First-principles data

LDA on r2SCAN+rVV10 geometries run on substitutional Fe on the Al site at the 180° domain wall lying in the (21-30) plane of wurtzite AlN, an IDB* with a kink every 2½ cells, whose step moves those kinks, charge 0, one defect per 82 Å² of wall (remark: not checked against measurements) finished: ΔE‡ of the domain-wall step through the defect, easier direction = 0.882 eV, migration barrier for the domain-wall step through the defect, harder direction = 0.885 eV, overall DW propagation barrier across the defect site (easier direction) = 1.043 eV, overall energy barrier for the domain wall to pass the defect, harder direction = 1.069 eV, barrier to domain-wall motion in the defect-free reference, same wall area = 0.977 eV
r2SCAN+rVV10 run on vitreous Ta2O5, reaction Ta-O + H2O → Ta-OH + H-O of one molecule with one Ta-O bond, at one 1.81 Å bond picked as typical, with the attacked Ta bonded to 5 O, and the leaving O to 2 Ta at an angle of 141° to the bond, before the molecule comes (remark: a learned potential made the glass) finished: atoms-in-molecules (AIM) charge on the Ta undergoing attack = 2.90 e, atoms-in-molecules (AIM) net charge of the leaving oxygen = -1.14 e
rev-vdW-DF2 run on Rh(acac)(cod) adsorbed on Rh(111) precovered with 0.6 acac per nm², 1.57 nm² cell, acac: acetylacetonate, cod: 1,5-cyclooctadiene finished: minimum Rh(ads)-Rh(surf) bond distance = 2.99 Å, nearest-neighbour C_ads–Rh_surf distance = 2.15 Å, nearest-neighbour O_ads–Rh_surf distance = 2.10 Å, r_max(C–C), adsorbate-internal bonds = 1.54 Å, longest rhodium-oxygen bond length in the adsorbate = 2.12 Å, longest carbon-oxygen bond length in the adsorbate = 1.39 Å
r2SCAN-D4//ωB97X-D3(BJ) run on electron-impact fragmentation of C2F3 gas into the cation C2F2⁺ and the atomic anion F⁻, parent molecule: trifluorovinyl radical (remark: not checked against measurements) finished: Eth (thermochemical, 0 K) = 10.93 eV
r2SCAN run on Ag (Fm-3m), Co on Ag's site at the coherent twin boundary on (111) (remark: an electronic state is unsure) finished: magnetic moment of Co at the site nearest the fault plane = 2.00 μ_B, magnetic moment of the cobalt atom at a site remote from the fault plane = 2.02 μ_B
r2SCAN+rVV10 run on methylated a-SiO2 representing SiOCH, with surface densities of 2.8 nm⁻² for Si-CH3 and 1.4 nm⁻² for OH, dicarbonyl(cyclopentadienyl)cobalt adsorbed on a full inhibitor layer of bis(dimethylamino)dimethylsilane (bound by SiMe2(NMe2)2 + H* → SiC4H12N* + C2H7N; 0.7 per nm²), 1.45 nm² cell (remark: one patch of a glass that a learned potential made; the slab may have a lower form) finished: shortest adsorbate–surface H–O distance (H of the adsorbate, O of the surface) = 2.38 Å, height of the precursor Co atom above the topmost heavy atom of the undisturbed layer = 0.1 Å, net Bader charge on the adsorbed molecule = 0.00 e
HSE06 + Boltzmann transport with a constant mean free path run on LiPdIn2 (#225), r2SCAN structure (remark: the same calculation in r2SCAN missed its lab check) finished: ordinary Hall coefficient R0 in the weak-field limit at 295 K (negative for electron-like carriers) = 2.22 ×10⁻¹⁰ m³/C
r2SCAN run on Zr5CuSb3 (#193), r2SCAN structure finished: (ρ₀λ)_a, constant mean free path = 42.3 ×10⁻¹⁶ Ω m², product of bulk resistivity and electron mean free path for current along c, with constant mean free path = 12.5 ×10⁻¹⁶ Ω m², ρλ product (constant mean free path, from the direction-averaged conductivity) = 23.6 ×10⁻¹⁶ Ω m²
PBEsol run on otherwise hydrogen-terminated Si(110) surface, band of the rock of SiH3 bonded to Ge (2 modes per cell) at the reacting site before the step SiH3* → SiH* + H2(g) (at two bonded surface atoms (Ge-SiH3 and Ge-H)), 1.3 nm² cell finished: intensity-weighted centroid of the harmonic frequencies = 475 cm-1
ωB97M-V//PBE0-D3(BJ) run on gas-phase reaction ZrPh(OMe)3 → Zr(OMe)3 + Ph (remark: not checked against measurements) finished: bond dissociation enthalpy at 298 K = 342.1 kJ/mol, ΔG_rxn at 298 K and 1 bar = 289 kJ/mol, ΔG_rxn at 500 K and 1 bar = 249 kJ/mol, ΔG_rxn at 700 K and 1 bar = 210 kJ/mol
r2SCAN run on amorphous In-Ga-Zn oxide (In:Ga:Zn = 5:1:3), O atom (bonded to 3 In and 1 Zn; 3.52 Å from the defect) at interstitial H (charge +1; as a hydroxyl; nearest metals In at 2.5 Å, In at 2.5 Å, In at 3.0 Å, In at 3.0 Å and In at 3.0 Å) (remark: such values missed their lab check; a learned potential made the glass) finished: C_Q (e²qQ/h) of ¹⁷O = 2.16 MHz, asymmetry ηQ of the quadrupole coupling tensor = 0.56
ωB97M-V//ωB97X-D3(BJ) run on reaction ZrClBr(g) → ZrCl(g) + Br(g) (remark: not checked against measurements; a ground state's spin is unsure) finished: bond cleavage energy at 0 K = 4.62 eV
ωB97M-V/SMD//B3LYP-D4 run on acid hydrolysis of the Ge–F bond in [GeF4–F]⁻ by H3O⁺ in aqueous solution, 3 further explicit waters, etchant at 1 mol/L, associative path (remark: this method missed its lab check) finished: relative electronic energy of the pre-reactive complex (separated reactants set to zero) = -36.4 kJ/mol, electronic energy of the adduct intermediate relative to the separated reactants = -72.7 kJ/mol, electronic energy of transition state 2, where the germanium–fluorine bond breaks and 2 hydrogen transfers occur, relative to infinitely separated reactants = -7.1 kJ/mol, electronic energy of the post-reactive complex measured from the reactants at infinite separation = -52.6 kJ/mol
optB88-vdW//rev-vdW-DF2 run on decomposition of adsorbed CH2NH to adsorbed CH2 and adsorbed NH on Al/Rh-terminated RhAl(110) (remark: not checked against measurements) finished: reaction energy with each species adsorbed separately = -0.01 eV
r2SCAN ΔSCF on r2SCAN+rVV10 geometries run on monoclinic HfO2(-111) fluorinated to 18.3 F atoms/nm², surface Hf atom (bonded to 5 F and 3 O; 2.0 Å below the adsorbate-free surface's top heavy atom) beside intact adsorbed acetylacetone (enol), coverage 0.76 per nm² (remark: its lab check passed, but had no case like this; the surface is metastable, as it has a lower form; its calibration, in a metal, may not carry over; a bond of the surface opens; less sure for a transition metal in a compound) finished: Hf 4f7/2 XPS peak position on a binding-energy scale zeroed at the adsorbate-free surface's vacuum level and calibrated with one measured line = 24.70 eV
HSE06 run on polar orthorhombic (Pca21) Hf0.5Zr0.5O2 with Zn on 3.12% of the cation sites and compensating vacancies on 1.56% of the O sites, stress-free, one quasi-random Zr16Hf15ZnO63 cell (remark: not checked against measurements) finished: isotropic aggregate bulk modulus, (KV + KR)/2 = 205 GPa, shear modulus G (VRH) = 105 GPa
ωB97M-V//ωB97X-D3(BJ) run on free-electron attachment to gas-phase Si(NCO) producing the atomic silicon anion and neutral NCO (remark: not checked against measurements) finished: Eth (thermochemical, 0 K) = 3.43 eV
B2GP-PLYP-D3(BJ)//ωB97X-D3(BJ) run on gas-phase dissociative electron attachment e⁻ + nPrSH → CH2CH2SH + CH3⁻, parent molecule: 1-propanethiol (remark: not checked against measurements) finished: Eth (thermochemical, 0 K) = 3.70 eV
r2SCAN+rVV10 run on stepped (0001) surface of 4H-SiC (bilayer step height), all other surface sites capped by H, reaction SiH2Cl* + H* → SiH2* + HCl(g) (elimination from an adsorbed fragment; the group's Cl leaves with the other site's H, and its Si atom bonds to that site) at an atom of a step's edge and a top atom bonded to it (C-SiH2Cl and Si-H), 2.62 nm² cell (remark: not checked against measurements) finished: desorption energy of the volatile product = 0.23 eV
rev-vdW-DF2//r2SCAN+rVV10 run on clean Mo(110) surface, reaction [C4H9S]* + SiH2(NEt2)2 → NEt2* + [C4H9S]SiH2(NEt2) (SiH2(NEt2)2 = bis(diethylamino)silane) at a full inhibitor layer of butanethiol (bound by BuSH → C4H9S* + ½ H2; 5.9 per nm²), 1.54 nm² cell (remark: not checked against measurements; a structure isn't fully relaxed; from a constrained structure, not a true saddle) finished: energy of the transition state with respect to the separated reactants = 7.01 eV, energy barrier with respect to the adsorbed state = 7.47 eV
r2SCAN run on sinoite (Si2N2O), interstitial H, net spin 0 μB at charge +1 and 1 μB at charge 0 (remark: one charge is never the lowest (negative U); this method missed its lab check) finished: trap level Et − Ev (+/0) = 3.60 eV, trap depth Ec − Et (+/0) = 2.03 eV
LC-ωPBE run on near-interface N dangling bond back-bonded to two Si and one Ga for Si3N4 on polar Al0.25Ga0.75N faces, 1.4 Å into the amorphous Si3N4 from interface 1, the metal face, (0001), of Al0.25Ga0.75N against Si3N4, total charge 0, reaction: N• + H2 → N-H + H (remark: one path at one site in one model; the dangling bond's spin starts on another atom; an end point may not be fully relaxed; not checked against measurements) finished: forward activation energy = 0.70 eV, Ea,rev = 0.81 eV, ΔE = E_final − E_initial = -0.12 eV
r2SCAN run on amorphous In-Ga mixed oxide with a molar In-to-Ga ratio of 2:1, O atom (bonded to 4 In; to 3 In without the defect; 3.36 Å from the defect) at an O vacancy (charge +2; the missing O was bonded to 3 In and 1 Ga; nearest metals Ga at 2.1 Å, In at 2.2 Å, In at 2.6 Å, In at 2.6 Å and Ga at 3.3 Å) (remark: such values missed their lab check; a learned potential made the glass) finished: C_Q (e²qQ/h) of ¹⁷O = -1.69 MHz, asymmetry ηQ of the quadrupole coupling tensor = 0.05
rev-vdW-DF2 run on β-Si3N4(0001) with 6.0 NH2 and 6.0 NH per nm², band of the rock of NH2 bonded to Si (4 modes per cell) at the reacting site before the step N-H* + Hf(MeCp)2Me(OMe) → N-Hf(MeCp)2(OMe)* + CH4, 1.5 nm² cell (remark: not checked against measurements) finished: infrared intensity I⊥ (per cell, field perpendicular to the surface plane) = 3.8 km/mol
rev-vdW-DF2//r2SCAN+rVV10 run on otherwise H-covered Ge(001) with a (2×1) reconstruction, reaction SiH3Cl(g) → SiH2Cl* + H* (dissociative adsorption) at the two atoms of one dimer (bare Ge and bare Ge), 2.56 nm² cell (remark: not checked against measurements) finished: adsorption energy before reaction (negative if bound) = -0.37 eV, reaction energy ΔE, separated reactants → product = -1.36 eV
transition-state theory on ωB97M-V//r2SCAN+rVV10 run on amorphous Al2O3 with 7.2×10¹⁴ OH/cm², reaction SiMe2(nOct)(NMe2) → SiMe2(nOct)* + NMe2* (SiMe2(nOct)(NMe2) = (dimethylamino)dimethyl(octyl)silane), 2.22 nm² cell, gas at 10 Pa (remark: r2SCAN+rVV10 missed its lab check on sticking probabilities; a lower path may exist; crowded by its periodic images; one patch of a glass that a learned potential made; the slab has a lower form; with estimated vibrations) finished: log10 of the surface reaction rate constant relative to the adsorbed state, k in s⁻¹, T = 250 °C = -10.0
ωB97M-V//ωB97X-D3(BJ) run on the gas-phase dissociative electron attachment e⁻ + Ta(NEt)F3 → Ta(NEt)F2⁻ + F (remark: not checked against measurements) finished: Eth (thermochemical, 0 K) = 5.07 eV
PBE0-D3(BJ)//ωB97X-D3(BJ) run on gas-phase dissociation Hf(NHMe)(OMe)3 → Hf(NHMe)(OMe)2 + OCH3 (remark: not checked against measurements) finished: bond cleavage energy at 0 K = 4.88 eV
PBEsol run on Ba-substituted m-phase ZrO2 (P21/c) with a Ba cation fraction of 6.25% and a compensating O-vacancy fraction of 3.12%, clamped to the polar phase's (111) plane at +2% biaxial strain, in its own lowest orientation, one quasi-random Zr30Ba2O62 cell (remark: not checked against measurements) finished: tr(ε^S)/3 (static, relative) = 22.3, ε⊥ at constant strain (long axis ≈55°, twofold axis ≈55° to the film normal, normal within the obtuse monoclinic angle) = 23.4, mean high-frequency relative permittivity = 5.39, lowest principal static dielectric constant at constant strain = 18.7, intermediate principal static dielectric constant (strain-clamped) = 23.8, highest principal static relative permittivity at constant strain = 24.3
CCSD(T)//ωB97X-D3(BJ) run on the gas-phase dissociative electron attachment e⁻ + Hacnac → CH3NHC(CH)CH3 + CH3CO⁻, parent molecule: 4-methylamino-3-penten-2-one (remark: not checked against measurements) finished: Eth (thermochemical, 0 K) = 4.13 eV
transition-state theory with Eckart tunneling on PW6B95-D3(BJ)//ωB97X-D3(BJ) run on the gas-phase silylation TaCl5 + Si2Cl6 → Ta(SiCl3)Cl4 + SiCl4 (remark: not checked against measurements; a far lower saddle may exist) finished: log10(k∞/cm³ molecule⁻¹ s⁻¹) at 100 °C = -37.8, log10(k∞/cm³ molecule⁻¹ s⁻¹) at 200 °C = -33.1, log10(k∞/cm³ molecule⁻¹ s⁻¹) at 300 °C = -30.1, log10(k∞/cm³ molecule⁻¹ s⁻¹) at 400 °C = -27.9
rev-vdW-DF2 run on ligand dissociation step AlH(Me-amd)(ad) → AlH(ad) + Me-amd(ad) on ruthenium (0001), Me-amd: N,N'-dimethylacetamidinate (remark: this method puts whole depositions too far uphill) finished: reaction energy with each species adsorbed separately = 0.28 eV